Simulation summary

HSE06 gives B on Ge's site next to Sb on Ge's site in diamond-cubic Ge (space group Fd-3m) (at the measured lattice, charge 0, C3v symmetry, local vibrational mode: the highest of 2, 2-fold degenerate) a harmonic vibrational frequency (64-site supercell, single k-point) of 578 cm⁻¹.
RPBE at r2SCAN's lattice predicts that a B(Si)-B(Si) pair in 3C-carborundum (3C polytype, charge 0, Cs symmetry, local vibrational mode: the highest of 4, mainly a stretch of C-B) (remark: may lie within the host's longitudinal optical band) has a wave number within the harmonic approximation of 962 cm⁻¹.